Computed values

According to DFT-LDA, a perovskite cell of 4 SrTiO₃ units with 1 of its titanium atoms replaced by hafnium (pseudomorphic (001) film on LaNiO₃, P4 symmetry) (remark: not checked against measurements; for one orientation of the dopants) has a strain energy relative to the unstrained cell of 122.4 meV per formula unit, an average biaxial stress (+ tensile, − compressive) of -11.1 GPa and an applied biaxial strain (positive for tension) of -3.69 %.
At the ωB97M-V//r²SCAN+rVV10 level, TiCl4 adsorbed on fluorinated wurtzite ZnO(10-10), with 11.9 F per nm² (coverage 0.75 per nm², intact) (remark: not checked against measurements; partly dissociated, with a bond stretched by over 18%; the surface is metastable, as it has a lower form; at best metastable, as a reacted form is lower in r2SCAN+rVV10; a bond of the surface opens) shows an adsorption energy (negative if bound) of -1.83 eV.
At the ωB97M-V//ωB97X-D3(BJ) level, the gas-phase dissociative ionization e⁻ + HNsBu2 → CH3CH2CH(CH3)NHC(CH3)CH2CH3⁺ + H + 2 e⁻ (parent molecule: di-sec-butylamine) shows a thermochemical threshold at 0 K of 8.41 eV.
At the a collision-limit estimate on PBE0-D3(BJ) level, the gas-phase reaction NH2Br → NH2 + Br (remark: not checked against measurements) shows a log10 of an upper bound on the high-pressure rate constant in s⁻¹ at 200 °C of -7.1, a log10 of an upper bound on the high-pressure rate constant in s⁻¹ at 300 °C of -3.0 and a log10 of an upper bound on the high-pressure rate constant in s⁻¹ at 400 °C of -0.2.
According to r²SCAN+rVV10 on rev-vdW-DF2 geometries, an ordered monolayer of the alcohol C4H10O (R-OH → RO* + ½ H2, R = butyl) on bare Cu(111) (3.64 molecules per nm², 1 per cell) (remark: this kind of calculation missed its lab check; such changes were mostly too negative) has a work-function modification Δϕ due to the coating of -1.54 eV.
At the HSE06 hybrid DFT level, interstitial molecular O₂ in amorphous In-Ga-Zn-O with In:Ga:Zn of 1:2:1 (at a site beside a void where it rests at charge 0 as a triplet O2 molecule, with O bonded to In at 2.59 Å, and O bonded to In at 2.45 Å, Fermi level at the conduction band minimum, against O2 gas) (remark: a learned potential made the glass; not checked against measurements, and a related check on crystals missed; without dispersion; one site in one model) shows an energy required to form the defect in charge state 0 of 0.74 eV and an energy required to form the defect in charge state -2 of -1.15 eV.
At the r²SCAN with a full core hole level, an O atom (neighbours Ga at 1.85 Å (which has 3 O), Zn at 1.94 Å (4 O), In at 2.12 Å (6 O); 2.89 Å from the defect) at an O vacancy (charge 0; the missing O was bonded to 1 In, 1 Ga and 1 Zn; nearest metals Ga at 1.6 Å, In at 1.8 Å, Zn at 1.9 Å, Zn at 3.1 Å and Zn at 3.1 Å) in low-density amorphous InGaZnO₄ (5.53 g/cm³) (remark: such values missed their lab check; a learned potential made the glass; includes a lasting rearrangement of the glass) shows an O K-edge absorption onset shift relative to the same atom without the defect of -1.11 eV and a defect-induced shift of the same atom's O K-edge absorption centroid of -0.21 eV.
According to optB88-vdW//rev-vdW-DF2, CH₃CH on the Si-terminated PtSi(011) surface (axes b < a < c) (remark: the same calculation in rev-vdW-DF2 missed its lab check) has an energy of formation from CH₄(g) and H₂(g) of 1.48 eV.
According to r²SCAN ΔSCF on r²SCAN+rVV10 geometries, a C atom (in C13H17Hf; bonded to 3 H and C; one of 2 alike) of the adsorbed product of the step O-H* + Hf(MeCp)2Me(OMe) → O-Hf(MeCp)2Me* + MeOH on hydroxylated (1̄11) face of monoclinic-phase HfO₂ bearing 2.3 terminal and 2.3 bridging OH groups per square nanometer (θ = 0.76 nm⁻²) (remark: not checked against measurements; the product may have lower forms) has a core-level C 1s binding-energy shift (relative to C bonded to 3 H and C in gaseous Hf(MeCp)2Me(OMe)) of -0.67 eV, an initial-state part of the C 1s shift (relative to C bonded to 3 H and C in gaseous Hf(MeCp)2Me(OMe)) of 0.55 eV and a final-state (screening) part of the C 1s shift (relative to C bonded to 3 H and C in gaseous Hf(MeCp)2Me(OMe)) of -1.22 eV.
At the r2SCAN meta-GGA level, lanthanum-doped Hf₀.₅Zr₀.₅O₂ in the polar Pca2_1 phase, La on 6.25% of cation sites with compensating V_O on 1.56% of O sites ((111)-oriented film at +1% epitaxial strain, biaxial, one Hf₁₅Zr₁₅La₂O₆₃ special quasirandom structure, uniform switching through the Pbcm phase, oxygen ions passing through the cation planes) (remark: the same calculation in r2SCAN+rVV10 missed its lab check; real films switch at far lower fields) shows a theoretical intrinsic coercivity from the steepest slope of the polarization-reversal path, forward of 17.6 MV/cm and an Ec,int from the path's maximum slope, backward direction of 16.5 MV/cm.
At the HSE06 hybrid DFT level, monoclinic P21/c ZrO₂ with 6.25% cation-site Mg doping and 3.12% of O sites vacant for charge compensation (no applied stress, one SQS realization with cell contents Zr₃₀Mg₂O₆₂) (remark: not checked against measurements) shows a smallest pseudocubic lattice constant of 5.150 angstrom, a middle pseudocubic lattice parameter of 5.172 angstrom and a pseudocubic long-axis length of 5.311 angstrom.
According to transition-state theory on optB88-vdW//r²SCAN+rVV10, the reaction O-H* + Ru(PhEt)(Et-chd) → O-Ru(Et-chd)(PhEt·H)* (Ru(PhEt)(Et-chd) = (1-ethyl-1,4-cyclohexadiene)(ethylbenzene)ruthenium) on a-SiO₂ with an OH site density of 4.1 sites/nm² (cell footprint 1.45 nm², gas pressure set to 10 Pa) (remark: r2SCAN+rVV10 missed its lab check on sticking probabilities; a lower path may exist; an approximate top, which may be no true saddle; one patch of a glass that a learned potential made; the adsorbed and transition states count from slightly different forms of the surface; the product can fall back, so it assumes a further step that takes 1 s; the slab has a lower form; with estimated vibrations) has a log10 of the net turnover frequency in s⁻¹ at 150 °C, neglecting competing reactions of -4.0, a log10 of the net turnover frequency in s⁻¹ at 250 °C, neglecting competing reactions of -4.5, a log10 of the net turnover frequency in s⁻¹ at 350 °C, neglecting competing reactions of -6.2 and a log10 of the net turnover frequency in s⁻¹ at 450 °C, neglecting competing reactions of -7.5.
At the r²SCAN + a Boltzmann size-effect model level, ScRu3C (Pm-3m) ((001) top surface, current along [100], single crystal with fully diffuse surfaces) (remark: not checked against measurements; its bulk resistivity comes from a calculation that missed its lab check) shows a ρ(295 K) of a square wire, w = h = 5 nm of 47.6 micro-ohm cm, a ρ(295 K) of a square wire, w = h = 10 nm of 30.0 micro-ohm cm and a ρ(295 K) of a square wire, w = h = 20 nm of 21.2 micro-ohm cm.
According to HSE06-D3(BJ)//r²SCAN+rVV10, the etch step (*Si)(*SiH)2SiF + HF(g) + NH3(g) → (*Si)(*SiH)SiF2 + *SiH2 + NH3(g) (HF breaking the Si-Si chain bond, with NH3 as the proton's relay) on slab of Si(110) whose top-layer atoms are each capped with one H (in-plane cell area of 1.25 nm²) (remark: its k-points omit Γ, so the gap may be too wide) has a calculated thin-slab bandgap (before the etch step, surface states included) of 2.51 eV, an E_HOMO − E_vac of the slab before reaction of -5.69 eV, an E_LUMO − E_vac of the slab before reaction of -3.18 eV, a calculated band gap Eg of the thin slab after reaction (surface states included, any gas-phase product removed) of 2.49 eV, a vacuum-aligned highest occupied level of the product slab, free of gaseous products of -5.75 eV and a bottom of the slab's unoccupied states relative to vacuum at the end of the step, with any evolved gas removed of -3.26 eV.
At the r²SCAN on r²SCAN+rVV10 geometries level, an Al atom (bonded to 3 C, and to 2 Ru and Al of the surface) of intact adsorbed AlEt3 on bare RuAl(110) surface (θ = 1.00 nm⁻²) shows an Al Bader charge (ground state) of 2.15 e, a Q_Bader of Al (final state, incl. core-hole charge) of 1.46 e and a Bader electrons gained by the adsorbate upon core-hole creation (overestimates the charge transfer) of 1.34.
According to r²SCAN+rVV10//rev-vdW-DF2, the elementary step CNH₂* + * → CNH* + H* on Al₃Ti(110) with Al termination (remark: the same calculation in rev-vdW-DF2 missed its lab check) has an intrinsic activation energy of the surface step, from the adsorbed reactant of 1.30 eV.
According to PBEsol on HSE06 geometries, a vacancy of Si in 3C-SiC (F-43m) (3C polytype, charge +1, spin 1/2, about C2v symmetry, nucleus: Si with 4 C at 1.87 to 1.90 Å, 3.72 Å from the atom with the most spin, mean of 2 alike) (remark: a lower, rearranged state exists; the state is in doubt; may be spin-contaminated) has a net unpaired spin inside the atomic Voronoi polyhedron of -0.002 electrons.
According to r²SCAN + dilute-defect thermodynamics, Mo5Si3 (I4/mcm) (0.2 at.% excess Mo) (remark: this method missed its lab check on diffusion in compounds) has an effective activation energy for Mo interstitial-mediated diffusion in the basal plane at 300 °C (formation + migration) of 6.46 eV and an effective activation energy for Si interstitial-mediated diffusion in the basal plane at 300 °C (formation + migration) of 7.02 eV.
At the ωB97M-V without VV10//ωB97X-D3(BJ) level, gaseous RhCl(CO) (name: carbonylchlororhodium) (remark: not checked against measurements; a ground state's spin is unsure) shows an average static electronic dipole polarizability of 9.64 Å³.
At the r²SCAN+rVV10 level, an initially adsorbate-free β-Si₃N₄(0001) surface in a rearranged configuration, with N atoms replaced at an areal density of 1.3 nm⁻², each by 3 Cl (cell area 1.50 nm²) (remark: a rebuilt layer, which a real surface needn't reach) shows a change in vacuum level on surface modification, aligned to the potential in the slab interior of 0.29 eV.
At the rev-vdW-DF2//r²SCAN+rVV10 level, the reaction MoCl5 → MoCl4* + Cl* at a full inhibitor layer of 1-hexyne (bound by BuCCH → C6H9* + ½ H2; 5.6 per nm²), less one molecule per cell, on bare TiN(100) (1.78 nm² cell) (remark: not checked against measurements; other bonds change too; the inhibitors move aside, over an unknown barrier) shows a ΔE_rxn (separated reactants → adsorbed products) of -3.49 eV.
According to rev-vdW-DF2//r²SCAN+rVV10, the reaction NH3(g) → N(surface) + 3/2 H2(g) on initially clean Mo(110) after adsorption of 7.2 N atoms per nm² (cell area 0.84 nm²) (remark: r2SCAN+rVV10 missed its lab check) has a mean ΔE_rxn from zero up to this coverage of -0.93 eV.
At the rev-vdW-DF2//r²SCAN+rVV10 level, tricarbonyl(trimethylenemethane)ruthenium adsorbed on a full inhibitor layer of butanal (bound by butanal → C4H7O* + H*; 3.8 per nm²) on clean C54-TiSi₂(001) (supercell area of 1.57 nm²) (remark: not checked against measurements; the inhibitors move aside, over an unknown barrier; the slab has a lower form) shows a molecular adsorption energy (negative if bound) of -0.58 eV.
According to detailed balance with unit sticking on optB88-vdW//rev-vdW-DF2, CoCl₂(ads) on CoSi₂(110) with Co/Si termination (remark: the same calculation in rev-vdW-DF2 missed its lab check on binding energies) has a log10(k_des/s⁻¹) at 200 °C of -17.6, a log10(k_des/s⁻¹) at 300 °C of -11.5 and a log10(k_des/s⁻¹) at 400 °C of -7.2.